{"formula": "Fm-3m RbCl(100) on Fm-3m SrO(100)", "xc": "r2SCAN+rVV10 with HSE06 band edges", "valence-band edge of RbCl above that of SrO [eV]": -2.47, "conduction-band edge of RbCl above that of SrO [eV]": -0.954}
{"formula": "cubic LiF(100)/cubic SnF3(100)", "xc": "r2SCAN+rVV10 with HSE06 band edges", "valence-band edge of LiF above that of SnF3 [eV]": -2.86, "conduction-band edge of LiF above that of SnF3 [eV]": 5.02}
{"formula": "monoclinic BiO2(100)/trigonal BaSb2O6(10-12)", "xc": "r2SCAN+rVV10 with HSE06 band edges", "valence-band edge of BiO2 above that of BaSb2O6 [eV]": 0.560, "conduction-band edge of BiO2 above that of BaSb2O6 [eV]": -2.00}
{"formula": "cubic LiI(111)/orthorhombic Cu3PSe4(010)", "xc": "r2SCAN+rVV10 with HSE06 band edges", "valence-band edge of LiI above that of Cu3PSe4 [eV]": -0.866, "conduction-band edge of LiI above that of Cu3PSe4 [eV]": 3.03}
{"formula": "cubic RbF(100)/cubic NaCl(100)", "xc": "r2SCAN+rVV10 with HSE06 band edges", "valence-band edge of RbF above that of NaCl [eV]": -1.56, "conduction-band edge of RbF above that of NaCl [eV]": -0.501}
{"formula": "cubic SrF2(111)/cubic Ge(111)", "xc": "r2SCAN+rVV10 with HSE06 band edges", "valence-band edge of SrF2 above that of Ge [eV]": -4.79, "conduction-band edge of SrF2 above that of Ge [eV]": 3.61}
{"formula": "hexagonal MoTe2(0001)/orthorhombic BaI2(001)", "xc": "r2SCAN+rVV10 with HSE06 band edges", "valence-band edge of MoTe2 above that of BaI2 [eV]": 0.641, "conduction-band edge of MoTe2 above that of BaI2 [eV]": -2.05}
{"formula": "cubic PbF2(111)/trigonal Pd3P2S8(0001)", "xc": "r2SCAN+rVV10 with HSE06 band edges", "valence-band edge of PbF2 above that of Pd3P2S8 [eV]": -0.855, "conduction-band edge of PbF2 above that of Pd3P2S8 [eV]": 2.05}
{"formula": "orthorhombic Mg2PN3(100)/orthorhombic Zn2PN3(100)", "xc": "r2SCAN+rVV10 with HSE06 band edges", "valence-band edge of Mg2PN3 above that of Zn2PN3 [eV]": -0.215, "conduction-band edge of Mg2PN3 above that of Zn2PN3 [eV]": 0.723}
{"formula": "cubic NaBr(100)/tetragonal BaHfN2(001)", "xc": "r2SCAN+rVV10 with HSE06 band edges", "valence-band edge of NaBr above that of BaHfN2 [eV]": -2.41, "conduction-band edge of NaBr above that of BaHfN2 [eV]": 0.785}
{"formula": "rhombohedral Al2O3(0001)/trigonal MgCl2(0001)", "xc": "r2SCAN+rVV10 with HSE06 band edges", "valence-band edge of Al2O3 above that of MgCl2 [eV]": 1.85, "conduction-band edge of Al2O3 above that of MgCl2 [eV]": 3.04}
{"formula": "tetragonal CaWO4(101)/tetragonal ZnCN2(110)", "xc": "r2SCAN+rVV10 with HSE06 band edges", "valence-band edge of CaWO4 above that of ZnCN2 [eV]": -1.10, "conduction-band edge of CaWO4 above that of ZnCN2 [eV]": -0.442}
{"formula": "cubic NaCl(100)/tetragonal AlInAs2(001) [zincblende (100)]", "xc": "r2SCAN+rVV10 with HSE06 band edges", "valence-band edge of NaCl above that of AlInAs2 [eV]": -3.42, "conduction-band edge of NaCl above that of AlInAs2 [eV]": 1.87}
{"formula": "Fm-3m SrF2(111) on Fm-3m PbF2(111)", "xc": "r2SCAN+rVV10 with HSE06 band edges", "valence-band edge of SrF2 above that of PbF2 [eV]": -2.15, "conduction-band edge of SrF2 above that of PbF2 [eV]": 1.50}
{"formula": "orthorhombic CsPbBr3(010)/cubic NiO(100)", "xc": "r2SCAN+rVV10 with HSE06 band edges", "valence-band edge of CsPbBr3 above that of NiO [eV]": 0.391, "conduction-band edge of CsPbBr3 above that of NiO [eV]": -2.57}
{"formula": "cubic BAs(110)/cubic ZnGa2O4(110)", "xc": "r2SCAN+rVV10 with HSE06 band edges", "valence-band edge of BAs above that of ZnGa2O4 [eV]": 3.30, "conduction-band edge of BAs above that of ZnGa2O4 [eV]": 0.639}